Computed values

La3Cr2N6 (C2/m, no. 12) by r²SCAN → E_f -1.20 eV/atom
iron monoaluminide (FeAl) (P4/mmm, no. 123) by r²SCAN → volume magnetization μ0M 0.00 T, magnitude of the spin polarization at the Fermi level 0.0 %, lowest energy among non-FM spin configurations, referenced to FM -179 meV per magnetic atom
Cd2Ga2S5 (C2, no. 5) by HSE06+D3 → volume 22.4 Å3/atom
Cs2PdPt (Amm2, no. 38) by r2SCAN+rVV10 → volume 34.8 Å3/atom
TlPb2O2Br (001) (P4/nmm, no. 129) by r2SCAN+rVV10 → electron affinity (semilocal DFT) 2.26 eV, depth of the valence band maximum below the vacuum level in semilocal DFT 3.18 eV
Rh3Ru/Ru/Pt(111) under +0.5% strain by RPBE with the computational hydrogen electrode → overpotential for the oxygen reduction reaction 1.53 V
GeSi4O(AsO4)6 (R-3, no. 148) by r²SCAN → net magnetization 0.00 μ_B/atom
GdSBr (R-3m, no. 166) by r2SCAN+rVV10 → exfoliation energy normalised by in-plane area 12.2 meV/Å², exfoliation energy without dispersion correction 2.1 meV/Å²
AuVS2 (0001) (P-6m2, no. 187) by PBE → surface energy γ 0.92 J m-2
RbCoO2 (R-3m, no. 166) by HSE06 → computed Eg (direct) 4.12 eV
Yb3GeO (110) (Pnma, no. 62) by r2SCAN+rVV10 → surface energy γ 1.37 J m-2
Nb3Rh17 (R-3m), (0001) surface by PBE → surface energy γ 1.78 J m-2
BaLa2Cu6 (0001) (P6/mmm, no. 191) by r²SCAN → surface energy γ 0.82 J m-2
OsAl12 (100) (Im-3, no. 204) by r²SCAN → surface energy γ 1.21 J m-2
LaRuGe (P4/nmm, no. 129) by r²SCAN → density 7.80 g/cm^3, ΔE vs. competing phases -22 meV/atom, cohesive energy 5.44 eV/atom, D(EF) 0.82 per eV per atom
AgNbSe3 (Cmcm, no. 63), neutral selenium vacancy (V_Se) by r²SCAN → vacancy-induced change in total magnetic moment 1.22 μ_B